DFT results

[r2SCAN meta-GGA] stannite-type SnHgCu2Se4, +2% (001) biaxial strain: reflectivity R(λ = 589 nm) = 27.23 %, index of refraction n for 589 nm light = 2.644, imaginary part of the refractive index at 589 nm = 1.120, index of refraction n for 193 nm light = 2.089, imaginary part of the refractive index at 193 nm = 1.696
[r²SCAN+rVV10] NiSi (nickel monosilicide) (Pmmn), sheared by +3.38% between the [001] and [010] axes: reflectivity R(λ = 589 nm) = 52.27 %, index of refraction n for 589 nm light = 3.296, imaginary part of the refractive index at 589 nm = 3.027, index of refraction n for 193 nm light = 1.947, imaginary part of the refractive index at 193 nm = 2.650 [experimental value: NiSi (Pnma): refractive index 2.599 (at 619.9 nm, polycrystalline film)]
[GGA-PBEsol] Cu2AgCl4 (P-42m), P = 1 GPa: reflectivity R(λ = 589 nm) = 6.242 %, index of refraction n for 589 nm light = 1.651, imaginary part of the refractive index at 589 nm = 0.127, index of refraction n for 193 nm light = 2.318, imaginary part of the refractive index at 193 nm = 0.535
[r2SCAN meta-GGA] Al4ZrTa (F-43m), same cell size and shape as HfZrAl4: reflectivity R(λ = 589 nm) = 52.76 %, index of refraction n for 589 nm light = 3.888, imaginary part of the refractive index at 589 nm = 3.005, index of refraction n for 193 nm light = 1.388, imaginary part of the refractive index at 193 nm = 2.586